Calculated properties

At the r2SCAN+rVV10 level, the reaction CoCp(CO)2 → C7H4CoO2* + H* (by C-H scission; CoCp(CO)2 = dicarbonyl(cyclopentadienyl)cobalt) at a full inhibitor layer of acetylacetone (enol) (bound by Hacac → C5H7O2* + ½ H2; 2.5 per nm²) on clean Ru(0001) (1.57 nm² supercell) (remark: the inhibitors move aside, over an unknown barrier) shows a transition-state C–H distance (reacting atoms) of 1.47 Å, a transition-state H–Ru distance (reacting atoms) of 1.70 Å and a transition-state C–Ru distance (reacting atoms) of 2.16 Å.
At the HISS level, the Va_N–Si_Ga complex in GaN (gallium nitride) (total magnetic moment 1 μB for q = +1 and 0 μB for q = 0) (remark: the pair isn't bound at some charges) shows a generalised configuration coordinate offset ΔQ between the +1 and 0 charge states of 4.70 amu^½ Å and a maximum displacement of any atom between the q = +1 and q = 0 geometries of 0.31 Å.
According to HSE06 on r2SCAN geometries, an O atom (of a hydroxyl; neighbours In at 2.12 Å (which has 6 O), In at 2.27 Å (4 O), In at 2.48 Å (6 O); H at 0.987 Å; 0.99 Å from the defect) at interstitial H (charge -1; as a hydroxyl; nearest metals In at 2.3 Å, Zn at 2.4 Å, In at 2.5 Å, Zn at 2.5 Å and In at 2.7 Å) in amorphous In-Ga-Zn-O (In:Ga:Zn = 4:1:1) (remark: such values missed their lab check; a learned potential made the glass; it may ionize in a larger cell; metals trap two of the electrons, and in HSE06 such forms are almost never as stable as charge +1; the sign means little, as η is near 1) has a ¹⁷O C_Q of 4.40 MHz and an electric field gradient asymmetry parameter of 0.96.
According to r2SCAN, the Zr_Cu-O_i pair in Cu [Fm3̄m, no. 225] (cell with 108 lattice sites, defect–defect distance 1.97 Å, 4 bridging host atoms, O 5-fold coordinated to Cu) (remark: not checked against measurements) has a pair binding energy (positive when binding is favorable) of 1.160 eV.
According to HSE06 on r2SCAN geometries, an In atom (bonded to 5 O; 2.52 Å from the defect) at an O vacancy holding one H (charge -1; as H on metal; the missing O was bonded to 1 In, 1 Ga and 2 Zn; nearest metals Ga at 1.5 Å, In at 1.9 Å, Zn at 2.2 Å, In at 3.0 Å and In at 3.6 Å) in amorphous In-Ga-Zn-O (In:Ga:Zn = 2:1:2) (remark: such values missed their lab check, which had only other elements; a learned potential made the glass; metals trap two of the electrons, and in HSE06 such forms are almost never as stable as charge +1; the sign means little, as η is near 1) has a nuclear quadrupole interaction constant C_Q(¹¹⁵In) of -350 MHz.
According to HSE06 (partly with r2SCAN force constants) + T-matrix and Boltzmann transport, a Kᵢ center in Si (charge state +1, free-carrier scattering neglected) (remark: the same calculation in r2SCAN missed its lab check on dopants that give free carriers) has a phonon thermal conductivity at room temperature and a defect density of 1 × 10¹⁷ cm⁻³ of 174 W/(m·K), a κph (T = 300 K, n_def = 1 × 10¹⁸ cm⁻³) of 171 W/(m·K), a phonon contribution to the thermal conductivity at room temperature with 1 × 10¹⁹ defects per cm³ of 153 W/(m·K), a phonon thermal conductivity at room temperature and a defect density of 1 × 10²⁰ cm⁻³ of 94.7 W/(m·K) and a lattice thermal conductivity at room temperature for a defect concentration of 1 × 10²¹ cm⁻³ of 40.0 W/(m·K).
According to PBEsol on r2SCAN+rVV10 geometries, a freestanding (101)-oriented Hf₀.₅Zr₀.₅O₂ thin film 8 cation layers thick, cut from the ferroelectric orthorhombic Pca2_1 phase (spontaneous polarization along c, Hf and Zr on alternating atomic planes, 2:1 F-for-O exchange, 1 O replaced per 37 Å² of each surface) (remark: not checked against measurements) has an energy of the uncleaved crystal above the bulk monoclinic phase (space group P21/c) of 55.2 meV per cation.
According to r2SCAN, the (001) face of HfO₂ (hafnium oxide) [P2₁/c, no. 14] (baddeleyite structure, axes a < b < c, β = 100°, 15.6 Å slab, relaxed in the 1×1 cell, cut between atomic planes 0.21 Å apart, with O outermost on both sides) (remark: may be a surface state) has an ionization potential (IP) of the highest occupied state of 7.35 eV.
According to r2SCAN, a P_O center in monoclinic Ga₂O₃ (charge +1, on the O site with 3 Ga at 1.84 to 1.94 Å, atom: Ga with 5 O at 1.87 to 2.38 Å and 1 P at 2.24 Å, 2.2 Å from the defect) has a QTAIM atomic charge of Ga in the ground state of 1.76 e and a Bader charge difference Δq of Ga (defective minus pristine crystal) of -0.24 e.
According to r2SCAN+rVV10, the ligand transfer F* + In(CH3)3 → CH3* + InF(CH3)2, which hands CH3 to a top Zn atom (originally bonded to 4 F and 1 O) on fluorine-passivated wurtzite ZnO(101̄0) with 11.9 fluorine atoms per nm² (1.34 nm² surface cell) (remark: the surface is metastable, as it has a lower form) has a length of the newly formed C-Zn bond in the product of 1.95 Å.
At the RPBE//rev-vdW-DF2 level, the bimolecular surface reaction of Al(CH₃)₃Cl and WOCl₃ adsorbates to Al(CH₃)₂Cl and WO(CH₃)Cl₃ adsorbates on the (110) face of tungsten (remark: this method puts whole depositions too far uphill; a bond is so stretched that an adsorbate may be little more than its pieces) shows a ΔE_rxn (species adsorbed separately) of 0.91 eV.
At the r2SCAN on r2SCAN+rVV10 geometries level, a C atom (in C12H31N4W; bonded to 3 H and N; C-N 1.45 Å; one of 2 alike) of reacted W(NtBu)2(NMe2)2 (turned into C12H31N4W (with H from the slab, on O)) on (0001) surface of α-quartz (SiO₂) with 9.7 geminal silanol groups per nm² (adsorbed at a surface density of 0.70 × 10¹⁴ per cm²) (remark: other products may be lower) shows an atoms-in-molecules (AIM) charge on C in the ground state of 0.40 e, a final-state Bader charge of C, including the core-hole charge of -0.76 e, a screening electrons gained by the adsorbate with the core hole (Bader count, which overstates charge transfer) of 0.07 and a range (max − min) of C 1s shifts over like atoms in the initial-state approximation of 0.08 eV.